rutile MoO2 by SevenNet-0 (machine-learned potential) (remark: doubtful: it includes the strain energy of another functional's geometry) → relative total energy (Fd-3m phase taken as zero) -460.4 meV atom⁻¹
GeO2 (P41212) by MACE-MPA-0 (machine-learned potential) → relative total energy (Fd-3m phase taken as zero) -107.4 meV atom⁻¹
2H-SnS2 by MACE-MPA-0+D3(BJ) (machine-learned potential) → relative total energy (Fd-3m phase taken as zero) 3.79 meV atom⁻¹